Simulation summary

| Compound | System | Method | Remark | Result |
|---|---|---|---|---|
| gaseous Ce(C13H32N3Si2)2(C6H16NSi) (C13H32N3Si2 has SMILES CC(C)N=C([N-]C(C)C)N([Si](C)(C)C)[Si](C)(C)C, C6H16NSi has SMILES CC(C)[N-][Si](C)(C)C) | from the crystal with space group P21/c, 4 formula units per primitive cell | rev-vdW-DF2 | - | dipole moment magnitude 2.25 D; average Ce–N bond length 2.494 Å |
| OH on the GaAs(100) 2×2 reconstruction, As-dimer terminated, one H per dimer | coverage 0.78 per nm², reacted: OH2 (with H from the surface, unbound) | ωB97M-V//r²SCAN+rVV10 | not checked against measurements; other products may be lower | energy change on reactive adsorption of the gas-phase molecule (negative if exothermic) -2.47 eV |
| Br loss from adsorbed ScBr$_{3}$ to give ScBr$_{2}$* and Br* on Al/Sc-terminated Al$_{3}$Sc(111) with 16.4 atoms/nm² of predeposited Al | 1.16 nm² surface supercell | RPBE//rev-vdW-DF2 | the surface itself rearranges; the barrier may be too high, as the path starts above the reactants' lowest state | transition-state energy relative to the adsorbed reactant 0.93 eV |
| m-hafnium dioxide | complex formed by hafnium-site zirconium and hafnium-site titanium (ZrHf–TiHf), charge -1, spin 1/2, about C1 symmetry, nucleus: O with 1 Ti at 2.03 Å, 1 Zr at 2.03 Å and 1 Hf at 2.09 Å, 2.03 Å from the atom with the most spin | HSE06 | - | isotropic hyperfine parameter a for ¹⁷O 4.49 MHz; electron–nuclear dipolar coupling constant T for ¹⁷O (A∥ = A$_{iso}$ + 2T) -1.76 MHz; oxygen-17 quadrupole coupling constant (QCC) -1.11 MHz; asymmetry parameter η 0.66; N↑ − N↓ in the atom's Voronoi cell 0.013 electrons; spin-up minus spin-down s occupation in the atom's PAW sphere -0.001 electrons |